Relaxed structures from a DFT study of interstitial C near the interface of Al2O3 on 4H-SiC(0001)

They can include metastable forms and reference structures, such as a clean host or a free molecule. Learned potentials proposed many of the starting structures, and made any amorphous part.

A periodic cell (Al50C75H4O81Si75), relaxed in r2SCAN:
285
Lattice="11.0974 0 0 -0.4268 11.0892 0 0.2194 0.2714 24.2736" pbc="T T T"
C 8.158 0.803 0.127
C 10.306 3.084 0.227
C 7.294 3.754 0.22
C 4.261 4.444 0.178
C 6.459 6.664 0.232
C 0.417 8.218 0.2
C 5.559 9.635 0.185
C 0.04 0.095 0.295
C 5.153 1.525 0.318
C 3.404 7.518 0.287
C 8.653 8.921 0.259
C 2.57 10.483 0.298
C 2.195 2.341 0.371
C 1.27 5.242 0.38
C 9.437 5.988 0.429
Si 6.462 0.274 0.803
Si 8.584 2.527 0.793
Si 5.586 3.279 0.844
Si 4.715 6.195 0.768
Si 6.867 8.409 0.791
Si 0.44 1.846 0.881
Si 7.707 5.458 0.904
Si 1.676 7.024 0.868
Si 3.899 9.214 0.909
Si 0.852 9.904 0.888
Si 8.979 10.689 0.854
Si 3.47 1.081 0.988
Si 2.616 4.061 0.999
Si 9.892 7.71 0.981
Si 10.681 4.748 1.053
C 6.443 0.31 2.725
C 8.575 2.534 2.728
C 4.708 6.236 2.709
C 6.879 8.451 2.715
C 3.447 1.072 2.832
C 0.468 1.815 2.78
C 5.576 3.281 2.752
C 2.592 4.035 2.848
C 7.706 5.483 2.79
C 1.721 6.979 2.777
C 9.856 7.719 2.839
C 3.863 9.215 2.782
C 0.889 9.936 2.78
C 9 10.679 2.755
C 10.691 4.752 2.884
Si 1.731 0.57 3.422
Si 9.844 1.315 3.392
Si 6.866 2.043 3.363
Si 3.887 2.802 3.44
Si 8.97 4.248 3.432
Si 5.991 5.009 3.388
Si 3.017 5.772 3.414
Si 8.135 7.216 3.402
Si 5.158 7.96 3.358
Si 2.158 8.702 3.413
Si 10.274 9.453 3.418
Si 7.291 10.176 3.372
Si 4.317 10.923 3.413
Si 0.884 3.524 3.462
Si 0.031 6.491 3.46
C 1.732 0.572 5.313
C 9.842 1.319 5.294
C 6.855 2.052 5.272
C 3.873 2.795 5.325
C 0.882 3.528 5.34
C 8.978 4.265 5.319
C 5.991 5.014 5.288
C 3.011 5.761 5.308
C 0.025 6.489 5.337
C 8.13 7.226 5.296
C 5.146 7.966 5.271
C 2.156 8.703 5.306
C 10.273 9.454 5.308
C 7.284 10.182 5.273
C 4.298 10.925 5.301
Si 6.433 0.328 5.904
Si 3.442 1.064 5.936
Si 0.451 1.801 5.939
Si 8.553 2.544 5.923
Si 5.585 3.289 5.924
Si 2.592 4.033 5.944
Si 7.699 5.504 5.924
Si 4.718 6.246 5.919
Si 1.728 6.982 5.946
Si 9.836 7.728 5.928
Si 6.851 8.46 5.902
Si 3.863 9.198 5.918
Si 0.883 9.935 5.94
Si 8.987 10.682 5.913
Si 10.69 4.762 5.95
C 6.424 0.33 7.787
C 3.437 1.068 7.823
C 0.452 1.802 7.82
C 8.549 2.552 7.811
C 5.587 3.295 7.815
C 2.588 4.034 7.827
C 10.685 4.766 7.836
C 7.702 5.515 7.813
C 4.712 6.245 7.808
C 1.716 6.976 7.83
C 9.83 7.733 7.81
C 6.844 8.465 7.788
C 3.85 9.201 7.814
C 0.882 9.928 7.83
C 8.985 10.684 7.801
Si 8.127 0.824 8.42
Si 5.151 1.568 8.433
Si 10.258 3.031 8.441
Si 6.416 6.742 8.431
Si 3.422 7.468 8.441
Si 8.547 8.961 8.426
Si 5.563 9.694 8.408
Si 10.701 11.16 8.441
Si 2.163 2.31 8.453
Si 7.287 3.801 8.465
Si 4.3 4.517 8.454
Si 1.299 5.25 8.475
Si 9.404 6.017 8.454
Si 0.435 8.205 8.466
Si 2.577 10.443 8.483
C 8.119 0.825 10.305
C 5.162 1.577 10.307
C 2.167 2.322 10.337
C 10.25 3.021 10.323
C 9.403 6.039 10.337
C 6.406 6.756 10.32
C 3.397 7.458 10.323
C 8.528 8.972 10.325
C 5.546 9.694 10.292
C 10.704 11.145 10.326
C 7.305 3.829 10.392
C 4.308 4.507 10.355
C 1.287 5.236 10.385
C 0.419 8.192 10.369
C 2.572 10.455 10.421
Si 6.41 0.333 10.896
Si 0.463 1.797 10.896
Si 8.548 2.536 10.923
Si 4.704 6.249 10.939
Si 6.815 8.474 10.888
Si 3.838 9.172 10.916
Si 8.979 10.699 10.902
Si 3.462 1.134 11.023
Si 5.613 3.284 10.96
Si 2.596 4.033 10.985
Si 10.644 4.76 10.952
Si 7.713 5.592 11.017
Si 1.699 6.954 10.986
Si 9.794 7.752 10.992
Si 0.862 9.9 11
H 0.481 1.738 12.371
H 4.703 6.252 12.429
O 6.379 0.205 12.533
O 10.466 4.731 12.534
O 3.973 9.069 12.544
O 9.072 10.741 12.545
O 3.531 1.428 12.604
O 8.499 2.417 12.591
O 5.681 3.184 12.62
O 7.763 5.906 12.623
O 1.742 6.924 12.637
O 6.723 8.51 12.602
O 0.762 9.639 12.642
O 2.77 4.091 12.651
O 9.559 7.973 12.674
Al 5.45 9.733 13.162
Al 7.976 7.456 13.524
Al 4.088 2.82 13.591
Al 9.641 1.074 13.721
Al 10.139 9.474 13.7
Al 9.468 4.035 13.767
Al 1.786 8.357 13.813
Al 6.95 2.348 13.854
Al 2.591 5.329 14.007
O 10.439 2.6 14.162
O 10.532 11.108 14.412
O 8.049 0.967 14.605
O 7.826 3.784 14.593
O 2.56 9.858 14.589
O 5.319 1.98 14.695
O 8.351 9.217 14.694
O 3.986 4.345 14.754
O 2.816 6.991 14.762
O 0.227 8.55 14.823
Al 1.19 11.063 14.845
O 2.1 1.665 14.93
O 5.485 9.915 14.92
O 1.296 4.513 15.031
Al 0.785 2.769 15.141
O 9.823 5.205 15.099
O 7.74 6.857 15.219
Al 7.166 10.545 15.329
Al 8.002 5.133 15.765
Al 3.885 9.507 15.847
Al 0.177 5.474 16.048
Al 4.976 1.4 16.302
Al 8.14 8.312 16.33
Al 4.514 4.373 16.436
Al 2.876 7.121 16.53
O 0.649 10.636 16.594
O 10.986 2.345 16.668
O 1.019 6.849 16.728
Al 0.391 8.582 16.681
O 6.321 4.424 16.765
O 4.579 7.921 16.772
O 3.659 11.032 16.784
O 2.366 8.833 16.861
O 7.391 9.932 16.951
O 6.494 1.431 17.095
O 4.116 2.768 17.139
O 9.702 8.412 17.157
O 8.95 5.063 17.346
O 3.308 5.497 17.296
Al 0.324 0.905 17.6
O 0.398 4.659 17.689
O 7.289 7.364 17.726
Al 2.113 10.474 17.69
Al 6.923 2.977 17.753
Al 10.11 3.53 17.808
O 8.596 2.681 18.232
Al 5.628 7.771 18.201
O 1.998 1.084 18.27
Al 1.926 5.171 18.442
Al 8.658 6.441 18.406
Al 3.354 2.155 18.593
O 0.551 9.006 18.613
O 9.721 11.185 18.566
Al 7.082 10.366 18.662
O 5.541 9.467 18.893
Al 9.886 9.095 18.992
O 10.753 2.521 19.238
O 2.436 3.56 19.248
O 2.721 9.994 19.253
Al 9.204 1.434 19.436
O 6.162 3.482 19.387
O 4.629 1.169 19.482
O 5.35 6.474 19.534
O 9.798 7.25 19.457
O 7.402 0.817 19.631
O 8.161 9.333 19.603
O 1.717 6.439 19.697
Al 4.31 10.451 19.681
O 8.128 5.497 19.805
Al 1.783 8.461 19.799
Al 6.46 5.129 19.973
Al 1.073 2.846 20.157
Al 5.976 2.028 20.438
O 3.362 8.163 20.619
O 1.57 1.347 21.033
Al 9.427 6.303 20.956
O 10.189 9.693 20.96
Al 4.407 6.916 21.065
O 9.653 1.16 21.227
O 0.676 4.193 21.194
Al 1.506 5.834 21.436
Al 8.491 9.2 21.399
O 4.494 10.342 21.446
Al 11.194 0.248 21.487
O 1.356 9.169 21.495
O 4.449 2.56 21.608
O 3.423 5.485 21.614
O 11.031 6.872 21.744
O 8.263 7.411 21.727
O 7.227 2.356 21.808
O 6.432 5.161 21.809
O 5.707 7.9 21.87
O 9.252 4.71 22.037
O 7.259 10.375 21.985
Al 3.03 1.443 22.127
Al 3.009 9.348 22.056
Al 8.272 0.954 22.384
Al 7.656 3.972 22.529
Al -0.016 8.561 22.509
Al 5.742 9.62 22.494
Al 3.953 4.073 22.612
Al 6.863 6.803 22.581
Al 10.843 4.208 22.742
O 0.401 0.359 23.146
O 3.483 8.046 23.132
O 9.349 9.17 23.12
O 2.762 10.971 23.054
O 2.611 2.823 23.169
O 1.22 5.265 23.225
H 5.351 1.792 23.498
H 9.71 6.305 23.616

A periodic cell (Al100C151H8O162Si150, charge +2), relaxed in HSE06:
571
Lattice="10.6706 11.0892 0 -11.5242 11.0892 0 0.2194 0.2714 24.2736" pbc="T T T"
C -3.358 11.876 0.124
C 7.739 11.877 0.129
C -0.783 3.074 0.226
C -3.794 3.737 0.218
C -4.62 6.645 0.227
C 0.427 8.197 0.213
C -5.52 9.618 0.186
C 5.576 9.618 0.189
C -1.209 14.161 0.228
C -4.221 14.826 0.217
C -7.252 15.519 0.183
C 3.843 15.517 0.185
C -5.049 17.736 0.232
C 0 19.289 0.209
C 0.046 0.082 0.291
C -7.676 7.507 0.279
C 3.42 7.508 0.282
C -2.429 8.899 0.251
C -8.519 10.47 0.274
C 2.577 10.469 0.281
C -0.381 11.168 0.291
C -6.36 12.598 0.321
C 4.736 12.597 0.326
C -2.855 19.993 0.255
C 2.204 2.328 0.375
C 1.282 5.227 0.371
C -1.647 5.968 0.431
C 1.774 13.416 0.383
C 0.854 16.315 0.37
C -2.074 17.058 0.432
Si -2.501 2.511 0.797
Si -6.368 6.182 0.769
Si 4.73 6.183 0.773
Si -4.213 8.391 0.793
Si 6.885 8.392 0.797
Si -5.049 11.345 0.807
Si 6.047 11.345 0.812
Si -2.928 13.601 0.794
Si 5.17 14.349 0.849
Si -5.926 14.351 0.848
Si 0.449 1.831 0.885
Si -3.375 5.438 0.907
Si 1.696 7.005 0.872
Si -7.186 9.201 0.904
Si 3.912 9.201 0.909
Si -10.233 9.89 0.884
Si 0.864 9.889 0.889
Si -2.107 10.67 0.854
Si 8.991 10.671 0.859
Si 0.02 12.919 0.889
Si -3.802 16.529 0.908
Si 1.267 18.095 0.867
Si 2.626 4.046 1.006
Si -1.193 7.689 0.991
Si -8.044 12.153 0.986
Si 3.053 12.151 0.992
Si 2.197 15.135 1.01
Si -1.62 18.78 0.99
Si -0.399 4.731 1.058
Si -0.828 15.82 1.058
C -2.505 2.515 2.729
C -6.369 6.218 2.709
C 4.729 6.219 2.711
C -4.198 8.431 2.715
C 6.899 8.432 2.718
C -5.062 11.379 2.727
C 6.035 11.379 2.731
C -2.931 13.603 2.727
C 0.483 1.797 2.78
C -3.372 5.464 2.793
C 1.744 6.961 2.778
C -1.223 7.699 2.846
C -7.215 9.198 2.78
C 3.883 9.199 2.783
C -10.191 9.918 2.776
C 0.908 9.918 2.78
C -2.082 10.659 2.755
C 9.015 10.661 2.758
C -8.059 12.141 2.83
C 3.038 12.141 2.836
C 0.056 12.885 2.783
C -5.929 14.353 2.753
C 5.168 14.352 2.756
C -3.799 16.553 2.794
C 1.315 18.049 2.775
C -1.65 18.789 2.845
C 2.611 4.019 2.851
C -0.386 4.734 2.889
C 2.183 15.107 2.856
C -0.813 15.823 2.889
Si -1.235 1.296 3.393
Si -2.107 4.226 3.431
Si -5.087 4.989 3.387
Si 3.042 5.753 3.415
Si -2.944 7.196 3.403
Si -5.919 7.941 3.353
Si 5.18 7.942 3.36
Si -8.92 8.684 3.405
Si 2.182 8.685 3.412
Si -0.803 9.435 3.415
Si -3.788 10.155 3.372
Si 7.309 10.155 3.379
Si -6.761 10.905 3.408
Si 4.338 10.904 3.417
Si -9.776 11.64 3.415
Si 1.322 11.641 3.42
Si -1.663 12.385 3.392
Si -4.638 13.113 3.361
Si 6.458 13.11 3.366
Si -7.617 13.873 3.433
Si 3.48 13.872 3.438
Si -2.535 15.317 3.433
Si -5.513 16.08 3.388
Si 2.612 16.843 3.415
Si -3.371 18.287 3.408
Si -1.233 20.524 3.417
Si 0.905 3.503 3.459
Si 0.056 6.471 3.458
Si 0.476 14.593 3.463
Si -0.374 17.561 3.46
C -1.232 1.297 5.296
C 0.91 3.504 5.335
C -2.094 4.24 5.32
C 3.043 5.738 5.309
C 0.056 6.467 5.335
C -2.942 7.206 5.3
C -5.924 7.944 5.27
C 5.174 7.945 5.272
C 2.186 8.684 5.306
C -0.801 9.436 5.305
C -3.79 10.158 5.278
C 7.306 10.158 5.282
C -6.775 10.903 5.296
C 4.323 10.904 5.305
C -9.769 11.639 5.304
C 1.329 11.642 5.31
C -1.658 12.387 5.296
C -4.645 13.118 5.271
C 6.451 13.115 5.277
C -7.625 13.863 5.317
C 3.472 13.864 5.322
C 0.481 14.594 5.34
C -2.522 15.33 5.32
C -5.507 16.083 5.288
C 5.589 16.082 5.289
C 2.613 16.828 5.311
C -0.375 17.557 5.337
C -3.371 18.295 5.302
C 1.753 19.771 5.299
C -1.232 20.524 5.306
Si 0.477 1.778 5.931
Si 2.619 4.009 5.933
Si -0.378 4.737 5.936
Si -3.373 5.481 5.914
Si 4.749 6.228 5.923
Si 1.765 6.961 5.939
Si -1.229 7.706 5.915
Si -4.221 8.438 5.901
Si 6.874 8.438 5.918
Si -7.21 9.176 5.902
Si 3.897 9.176 5.921
Si 0.909 9.917 5.928
Si -2.086 10.663 5.908
Si 9.007 10.661 5.918
Si -5.069 11.397 5.896
Si 6.03 11.39 5.914
Si -8.06 12.136 5.918
Si 3.041 12.134 5.926
Si 0.05 12.869 5.936
Si -2.948 13.609 5.923
Si 8.148 13.606 5.923
Si -5.914 14.359 5.915
Si 5.184 14.354 5.918
Si 2.19 15.097 5.936
Si -0.81 15.828 5.944
Si -3.8 16.573 5.923
Si 4.32 17.315 5.915
Si 1.33 18.05 5.939
Si -1.664 18.797 5.926
Si 0.475 21.004 5.925
C 0.483 1.776 7.816
C 2.62 4.005 7.821
C -0.376 4.736 7.821
C -3.361 5.49 7.807
C 4.751 6.227 7.815
C 1.765 6.952 7.823
C -1.225 7.707 7.799
C -4.223 8.441 7.811
C 6.871 8.44 7.809
C -7.22 9.177 7.8
C 3.891 9.179 7.82
C 0.912 9.911 7.816
C -2.088 10.664 7.802
C 9.005 10.665 7.807
C -5.078 11.396 7.786
C 6.02 11.39 7.804
C -8.06 12.138 7.804
C 3.04 12.139 7.813
C 0.055 12.869 7.824
C -2.952 13.609 7.816
C 8.143 13.611 7.815
C -5.91 14.363 7.806
C 5.189 14.363 7.812
C 2.19 15.095 7.825
C -0.808 15.827 7.829
C -3.788 16.578 7.807
C 4.321 17.316 7.817
C 1.329 18.041 7.825
C -1.662 18.8 7.806
C 0.478 20.996 7.811
Si -0.813 2.999 8.421
Si -1.65 5.985 8.426
Si -4.641 6.703 8.423
Si 0.489 8.182 8.437
Si -2.497 8.939 8.402
Si 8.575 8.938 8.439
Si -5.522 9.682 8.393
Si -8.497 10.422 8.437
Si -0.369 11.139 8.432
Si -3.383 11.885 8.43
Si 7.713 11.883 8.442
Si -6.35 12.64 8.414
Si 4.752 12.632 8.426
Si -9.333 13.371 8.442
Si 1.767 13.369 8.448
Si -1.242 14.095 8.436
Si -7.194 15.59 8.438
Si 3.9 15.583 8.435
Si -2.086 17.081 8.444
Si 3.028 18.543 8.439
Si 0.042 19.271 8.447
Si -0.804 22.224 8.432
Si 1.337 5.227 8.451
Si 3.47 7.454 8.451
Si 5.598 9.667 8.46
Si 2.615 10.419 8.451
Si -4.21 14.872 8.455
Si 6.89 14.868 8.454
Si 0.901 16.316 8.457
Si -5.063 17.803 8.454
C -0.826 2.983 10.295
C -1.631 6 10.298
C 3.459 7.448 10.349
C 0.495 8.171 10.328
C -2.496 8.938 10.32
C 8.569 8.949 10.319
C -5.539 9.675 10.305
C -8.497 10.437 10.344
C -0.373 11.121 10.321
C -3.409 11.867 10.331
C 7.689 11.886 10.346
C -6.349 12.648 10.291
C 4.754 12.653 10.301
C -1.257 14.078 10.318
C -7.192 15.581 10.337
C 3.906 15.583 10.335
C -2.066 17.099 10.317
C -5.056 17.798 10.34
C 3.02 18.54 10.339
C 0.052 19.259 10.342
C -0.799 22.211 10.318
C 1.334 5.21 10.359
C -4.63 6.709 10.363
C 5.584 9.663 10.369
C 2.611 10.435 10.362
C -9.328 13.376 10.357
C 1.772 13.376 10.363
C -4.198 14.891 10.375
C 6.904 14.908 10.382
C 0.901 16.299 10.365
Si -4.221 8.464 10.689
Si 0.471 1.766 10.893
Si 2.631 4.009 10.947
Si -0.397 4.71 10.905
Si 4.768 6.225 10.943
Si -1.199 7.696 10.94
Si -7.255 9.177 10.929
Si 0.91 9.889 10.945
Si -2.094 10.675 10.909
Si 8.996 10.666 10.912
Si -8.039 12.166 10.949
Si 0.046 12.861 10.902
Si -2.972 13.596 10.899
Si 8.137 13.603 10.9
Si -5.897 14.364 10.92
Si 5.204 14.364 10.921
Si 2.197 15.099 10.949
Si -0.839 15.82 10.939
Si 4.306 17.31 10.927
Si 0.471 20.975 10.949
Si -3.278 5.55 11.037
Si 1.763 6.924 10.962
Si 6.873 8.427 10.997
Si 3.878 9.169 10.953
Si -5.131 11.397 10.955
Si 5.976 11.39 10.984
Si 3.067 12.167 10.965
Si -3.735 16.641 11.037
Si 1.311 18.015 10.964
Si -1.673 18.823 10.961
H 0.47 1.739 12.373
H 4.735 6.199 12.433
H 0.059 12.8 12.377
H 4.311 17.307 12.42
O -0.539 4.622 12.481
O 9.077 10.762 12.547
O -0.939 15.75 12.523
O 2.782 4.024 12.63
O 1.836 6.883 12.626
O -1.246 7.827 12.595
O 6.907 8.293 12.595
O -7.328 9.266 12.578
O 3.743 9.256 12.608
O 0.87 9.686 12.59
O -2.066 10.675 12.551
O -5.361 11.319 12.577
O 5.748 11.446 12.616
O -7.886 12.256 12.628
O 3.222 12.268 12.645
O -3.095 13.499 12.56
O 8.036 13.57 12.577
O -5.9 14.272 12.595
O 5.212 14.307 12.597
O 2.372 15.123 12.63
O 1.402 17.97 12.626
O -1.781 19.006 12.615
O 0.461 20.774 12.593
O -3.065 5.765 12.669
C -4.53 8.427 12.662
O -3.517 16.808 12.665
Al -6.896 10.847 13.469
Al 4.239 10.829 13.471
Al -7.496 14.007 13.556
Al 3.621 14.017 13.55
Al -3.412 18.529 13.554
Al -1.721 4.094 13.655
O -4.978 8.263 13.668
Al 2.046 8.493 13.669
Al -0.88 9.425 13.66
Al -1.976 12.136 13.744
Al -2.142 15.209 13.674
Al 1.541 19.568 13.682
Al -1.376 20.547 13.69
Al 9.151 12.162 13.76
Al -4.604 13.494 13.776
Al 6.487 13.456 13.76
Al 2.546 5.419 13.94
Al -2.251 6.912 13.916
Al 2.111 16.506 13.94
O -1.203 13.701 14.134
O -0.773 2.663 14.209
O -0.651 11.097 14.403
O 10.483 11.145 14.409
O -3.313 3.814 14.608
O -2.254 8.659 14.607
O -8.383 10.132 14.579
O 2.727 10.145 14.595
O -3.586 12.107 14.593
O 7.54 12.143 14.608
O -6.376 13.043 14.63
O -3.764 14.878 14.588
O -2.836 20.016 14.617
O 3.921 4.388 14.736
O -1.225 5.618 14.746
O 2.877 7.08 14.724
O 4.745 13.098 14.65
O 3.514 15.495 14.736
O 2.438 18.17 14.723
O 0.512 8.803 14.777
O 0.035 19.881 14.779
Al -10.008 11.041 14.885
Al 1.07 11.02 14.887
O 1.572 12.733 14.893
O -9.481 12.755 14.888
O 1.236 4.552 14.974
O 0.841 15.624 14.967
Al 0.737 2.795 15.094
O -5.961 10.474 15.128
O 5.133 10.519 15.148
Al 0.268 13.873 15.067
O -1.742 16.316 15.06
O -3.88 17.918 15.237
O -3.486 6.725 15.306
Al -3.555 16.242 15.732
Al -4.442 11.205 15.793
Al 6.697 11.185 15.777
Al -3.447 5.061 15.858
Al 0.111 5.549 15.955
Al -0.279 16.571 15.995
Al -7.282 9.619 16.066
Al 3.817 9.63 16.078
Al -2.96 8.34 16.235
Al 4.321 12.446 16.23
Al -6.799 12.482 16.244
Al -3.369 19.478 16.224
Al -7.087 15.489 16.425
Al 3.959 15.454 16.435
Al 2.842 7.175 16.484
Al 2.407 18.252 16.486
O 0.974 6.913 16.619
Al 0.377 8.634 16.616
O -10.512 10.676 16.627
O 0.558 10.668 16.632
O -0.581 13.48 16.639
O 0.546 17.983 16.617
Al -0.057 19.711 16.612
O -0.113 2.384 16.658
O -6.568 7.999 16.824
O 4.529 8.022 16.821
O -8.788 8.884 16.836
O 2.308 8.894 16.849
O -3.727 9.989 16.846
O 5.783 15.428 16.795
O -5.299 15.464 16.756
O 7.368 10.016 16.892
O -5.136 12.48 16.896
O 5.974 12.457 16.898
O -7.634 11.126 17.01
O 3.457 11.131 17.032
O -2.125 5.08 17.148
O 3.624 13.84 17.14
O -7.484 13.87 17.139
O -1.401 8.416 17.163
O -1.817 19.552 17.158
O 3.248 5.545 17.261
O -2.633 16.165 17.322
O 2.814 16.616 17.271
Al 0.245 0.937 17.589
O 0.337 4.727 17.61
Al -0.213 12.038 17.581
O -0.08 15.791 17.646
O -3.806 7.415 17.714
Al -4.683 14.045 17.71
O -4.235 18.541 17.71
Al -1.034 3.559 17.753
Al 6.401 13.955 17.78
Al -1.491 14.66 17.761
Al -9.171 10.438 17.86
Al 1.909 10.443 17.865
O -3.002 13.728 18.099
O 8.108 13.758 18.1
Al -5.467 7.782 18.214
Al 5.628 7.789 18.206
Al -2.395 6.468 18.299
Al 1.873 5.175 18.407
O -9.669 12.176 18.392
O 1.403 12.176 18.386
Al 1.447 16.248 18.434
Al -2.888 17.574 18.368
O -1.476 11.219 18.527
O 9.657 11.232 18.548
O 0.578 9.064 18.623
Al -8.248 13.204 18.588
Al 2.841 13.179 18.582
O 0.161 20.153 18.625
Al -3.946 10.307 18.665
Al 7.133 10.314 18.682
O -5.536 9.489 18.867
O 5.549 9.49 18.89
Al -1.196 9.052 18.999
Al -1.621 20.155 18.991
O -0.456 2.618 19.238
O 2.363 3.558 19.194
O -0.888 13.686 19.228
O 1.946 14.629 19.204
O -8.376 9.976 19.335
O 2.697 9.989 19.349
O -1.256 7.215 19.409
Al -2.387 12.546 19.403
Al 8.726 12.553 19.408
O -5.372 14.557 19.367
O 5.714 14.55 19.386
O -1.704 18.328 19.426
O -5.724 6.459 19.518
O 5.357 6.468 19.516
O -4.146 11.887 19.532
O 6.959 11.916 19.512
O -6.922 12.278 19.48
O 4.171 12.276 19.494
O -2.909 9.275 19.601
O 8.194 9.304 19.615
O -2.926 5.463 19.676
O 1.694 6.433 19.68
Al -6.772 10.467 19.674
Al 4.307 10.462 19.686
O 1.269 17.519 19.688
Al 1.78 8.418 19.845
O -3.396 16.606 19.768
Al 1.363 19.506 19.842
Al -4.592 5.127 19.94
Al -5.054 16.215 19.954
Al 1.013 2.841 20.13
Al 0.578 13.92 20.125
Al -5.628 13.154 20.471
Al 5.438 13.164 20.509
O -7.714 8.117 20.617
O 3.371 8.126 20.623
Al -1.659 6.269 20.905
O -0.901 9.693 20.947
Al -2.097 17.381 20.932
O -1.316 20.789 20.964
Al -6.665 6.883 21.069
Al 4.425 6.892 21.067
O -10.011 12.459 21.054
O 1.08 12.451 21.055
O 0.679 4.182 21.199
O -1.914 12.242 21.202
O 9.183 12.25 21.208
O 0.249 15.267 21.196
Al 1.509 5.811 21.43
Al -2.588 9.173 21.407
Al 8.514 9.189 21.417
O -6.583 10.317 21.437
O 4.503 10.323 21.448
Al 1.074 16.901 21.435
O 1.359 9.09 21.528
Al -0.381 11.342 21.501
Al 10.72 11.354 21.504
O 0.946 20.176 21.521
O 3.42 5.471 21.608
O -7.116 13.646 21.611
O 3.969 13.644 21.627
O 2.994 16.557 21.611
O -0.075 6.835 21.731
O -2.817 7.377 21.679
O -0.502 17.932 21.738
O -3.246 18.49 21.718
O -4.619 5.151 21.766
O -4.326 13.425 21.788
O 6.761 13.423 21.799
O -5.08 16.237 21.787
O -5.363 7.869 21.86
O 5.725 7.874 21.862
O -1.851 4.687 22.004
Al -8.067 9.326 22.046
O -3.83 10.349 21.967
O 7.258 10.36 21.966
O -2.28 15.783 22.018
Al 3.019 9.327 22.055
Al -8.549 12.53 22.144
Al 2.532 12.525 22.152
Al -3.273 12.025 22.381
Al 7.823 12.028 22.388
Al -3.436 3.952 22.526
Al -0.01 8.51 22.539
Al -5.348 9.588 22.495
Al 5.745 9.591 22.498
Al -3.869 15.045 22.524
Al -0.435 19.618 22.53
Al -4.201 6.782 22.572
Al -7.59 15.156 22.629
Al 3.488 15.155 22.638
Al -4.64 17.874 22.578
Al -0.258 4.22 22.744
Al -0.688 15.304 22.743
O -8.335 10.959 23.047
O -7.56 8.055 23.142
O 3.529 8.056 23.146
O -1.747 9.118 23.123
O 2.751 10.959 23.055
O -2.169 20.238 23.131
O 2.606 2.816 23.195
O 1.226 5.264 23.232
O -11.136 11.437 23.152
O -0.049 11.423 23.151
O 2.165 13.903 23.201
O 0.801 16.347 23.23
H -6.165 12.865 23.502
H 4.928 12.862 23.506
H -1.377 6.286 23.616
H -1.802 17.377 23.618
